Computed values

Crystal; Symmetry; Functional; Remark; Formation energy from the elements [eV/atom]
CuAg₂SbSe₄; I4̄2m, tetragonal; PBEsol+D3; doubtful: it includes the strain energy of another functional's geometry; 0.0
HfWSi₂; P2₁/m, monoclinic; r2SCAN; -; -0.4
Ra₄AsP₃H₄; R3m, rhombohedral; r2SCAN+rVV10; doubtful: it includes the strain energy of another functional's geometry; -0.8
GaZrCa; P4/nmm, tetragonal; PBEsol; -; -0.3
Ti₃Ta₂HfN₆; P6̄m2, hexagonal; PBEsol; -; -1.6
SrMgCu2Hg2; P-3m1; r2SCAN+SOC; -; -0.3
scandium tantalate; I4₁/a, tetragonal; r2SCAN+D3(BJ)-ATM; -; -3.5
BiCdSrNa; F4̄3m, cubic; rev-vdW-DF2; -; -0.5